Calculated properties

Compound	Symmetry	Case	Theory	Remark	Result	observed
Ba2PI	P-3m1	-	HSE03	-	calculated smallest direct gap 1.953 eV	-
ZrY2N3	P-3m1	at a pressure of 8 GPa	HSE06 hybrid DFT	without LO-TO splitting	highest zone-center phonon 547 cm-1	-
KRbO2	C2/c	+2.25% [001] uniaxial strain, lateral dimensions fixed	PET-MAD-S 1.6+D3(BJ) (machine-learned potential)	-	lowest optical phonon at the zone centre (negative if imaginary) 62.84 cm⁻¹	-
Ca3BaSbTe2Cl	Immm	-	mBEEF	doubtful	electron effective mass 0.47 m_e	-
CuAuSrGe2	I-4m2	(001) plane strained biaxially by +2.25%	HSE12	-	density of states within about 0.2 eV of the Fermi level 0.268 states/eV per atom; energy relative to the unstrained cell 7.674 meV/atom; mean in-plane stress, positive in tension 2.653 GPa	-
CuTaTi	P4/nmm	-	GAM	-	lowest optical phonon at the zone centre (negative if imaginary) 109.8 cm⁻¹	-
SnInRhBa	R3m	-	PET-OMat-S (machine-learned potential)	-	formation energy -0.46 eV/atom	-
TiW3	P4/mmm	-	r2SCAN meta-GGA	without LO-TO splitting	highest zone-center phonon 304 cm-1	-
Ag2Sr2AsPO8	Amm2	+2% [010] uniaxial strain, lateral dimensions fixed	DFT (PBEsol)	-	calculated smallest direct gap 2.353 eV	-
RhTeS2	C2/m	-	HISS	without LO-TO splitting	highest zone-center phonon 386 cm-1	-
In2SrH2	P-3m1	-	PET-OMAD-S (machine-learned potential)	-	elastic constant C44 25.42 GPa; Poisson's ratio (Hill average) 0.248; longitudinal speed of sound in a polycrystal 3.518 km/s; transverse speed of sound in a polycrystal 2.037 km/s; elastic Debye temperature 253.7 K	-
HgSnSrO2I2	Cm	-	DFT (PBEsol)	-	hole mass (harmonic mean over directions) 0.877 m_e; shear modulus (Hill average) 16.82 GPa; Young's modulus (Hill average) 43.61 GPa; Poisson's ratio (Hill average) 0.296; longitudinal speed of sound in a polycrystal 2.953 km/s	-
w-AlN	-	-	GLLB-SC	-	calculated band gap 6.54 eV	band gap = 6.2 eV (wurtzite, 300 K, direct)
SnSrBaS4	Ama2	-	r2SCAN meta-GGA	-	highest zone-centre vibration of the computed cell 355.8 cm⁻¹; energy of mixing from Sr2SnS4 and Ba2SnS4 in the Ama2 structure -2.844 meV/atom	-
cubic SnCa2	Fm-3m	-	DFT-LDA	-	volume 33.3 Å³/atom	-
Ag4S3O3	P1	at a pressure of 2.5 GPa	r2SCAN meta-GGA	without LO-TO splitting	highest zone-center phonon 529 cm-1	-